Q: What does r2SCAN+rVV10 give for Y₃CeCs₄Se₈ (R3̄m, No. 166)?
A: The electrons per atom (filled shells, Cs 5p) is 6.0, the band centre from the valence band top (filled shells, Cs 5p) is -9.67 eV, the electrons per atom (filled shells, Ce 5d) is 1.7, the electrons per atom (filled shells, Ce 4f) is 1.2, the band centre from the valence band top (filled shells, Ce 4f) is -0.22 eV and the electrons per atom (filled shells, Y 4d) is 1.7.

Task: estimate the r2SCAN+rVV10 result for Zr₂SiAsSe₂ (P4̄m2, No. 115).
Answer: electrons per atom (filled shells, Zr 4d) 3.0, band centre from the Fermi level (filled shells, Zr 4d) -3.79 eV, electrons per atom (filled shells, Si 3p) 2.7, electrons per atom (filled shells, As 4s) 1.5, band centre from the Fermi level (filled shells, As 4s) -12.24 eV and electrons per atom (filled shells, As 4p) 3.5

Q: What does r²SCAN give for SrMgAu11 (C2/m)?
A: The electrons per atom (filled shells, Au 5d) is 9.8 and the band centre from the Fermi level (filled shells, Au 5d) is -4.36 eV.

Task: estimate the r2SCAN+rVV10 result for C2H7N3S (P21/c).
Answer: electrons per atom (filled shells, C 2p) 2.5, band centre from the valence band top (filled shells, C 2p) -5.53 eV, electrons per atom (filled shells, H 1s) 0.5, band centre from the valence band top (filled shells, H 1s) -6.42 eV, electrons per atom (filled shells, N 2p) 3.6 and band centre from the valence band top (filled shells, N 2p) -5.28 eV